Calculated properties

Task: estimate the HISS result for orthorhombic TaNb$_{2}$Mn [No. 71].
Answer: N(E) within ~0.2 eV of E$_{F}$ 0.408 states/eV per atom and average v$_{F}$ 6.091 10⁵ m/s

Q: What does DFT-PBEsol give for tetragonal TiSi$_{3}$C$_{4}$ [No. 115]?
A: The ΔH$_{f}$ is -0.14 eV atom⁻¹.

Q: What does PET-MAD-S 1.6+D3(BJ) (machine-learned potential) give for rhombohedral ordered Hf$_{0.5}$Zr$_{0.5}$RhAs [No. 160]?
A: The G$_{H}$ is 57.59 GPa, the VRH Young's modulus is 153.9 GPa, the elastic tensor component C$_{11}$ is 243.0 GPa, the elastic tensor component C$_{12}$ is 119.7 GPa, the elastic tensor component C$_{13}$ is 107.8 GPa and the elastic tensor component C$_{33}$ is 250.7 GPa.

In the lab, SnO2 (rutile, P42/mnm) shows a highest zone-centre phonon of 782 cm⁻¹ (single crystal, B2g).
Task: estimate the DFT-r2SCAN result for orthorhombic tin dioxide [No. 62] (remark: without LO-TO splitting).
Answer: top zone-centre optical mode 760 1/cm

Task: estimate the DFT-PBEsol result for In3Zn [Pm-3m].
Answer: free-carrier plasma energy averaged over all directions 10.57 eV and directionally averaged resistivity–mean free path product 7.099 10⁻¹⁶ Ω m²

Task: estimate the DFT-PBEsol result for MgCd3Hg2Te6 [P3m1] (+1.2% uniaxial strain along [1-100]).
Answer: strain energy per atom 0.583 meV atom⁻¹ and σ$_{uniaxial}$ (tensile > 0) 0.460 GPa

Q: What does DFT (LDA) give for hexagonal Ti$_{6}$InBi [No. 187]?
A: The N(E) within ~0.2 eV of E$_{F}$ is 1.157 states/eV per atom.

Q: What does DFT-HSE06 give for tetragonal Cs$_{2}$Li$_{4}$Br$_{5}$Cl [No. 121]?
A: The V/N is 29.5 Å³/atom.

Task: estimate the DFT-PBEsol result for tetragonal NbV$_{5}$Ir$_{2}$ [No. 115].
Answer: N(E) within ~0.4 eV of E$_{F}$ 0.846 states/eV per atom, G$_{H}$ 123.0 GPa, VRH Young's modulus 317.4 GPa, highest zone-center phonon frequency of the computed cell 353.9 1/cm, excess enthalpy over a mechanical mixture of Pm$\bar{3}$n Nb$_{3}$Ir and Pm$\bar{3}$n V$_{3}$Ir 37.20 meV atom⁻¹ and Poisson's ratio ν$_{H}$ in the Hill approximation 0.291

Q: What does r²SCAN+SOC give for rhombohedral SrPtAuZn [No. 160] (using the SrPtCuZn cell parameters)?
A: The N(E) within ~0.2 eV of E$_{F}$ is 0.283 states/eV per atom.

Task: estimate the rSCAN result for monoclinic ordered Hf$_{0.5}$Zr$_{0.5}$Br$_{2.5}$Cl$_{0.5}$ [No. 8] (remark: doubtful: it includes the strain energy of another functional's geometry).
Answer: ΔH$_{f}$ -1.75 eV atom⁻¹

Measurements on CaO2 (tetragonal, I4/mmm) find a refractive index of 1.895 (at 589 nm).
Task: estimate the HSE06+BSE result for orthorhombic calcium peroxide [No. 33].
Answer: lowest direct exciton binding energy 2.583 eV, energy of the lowest optically active exciton 5.140 eV and RI at 589 nm (incl. excitons) 1.865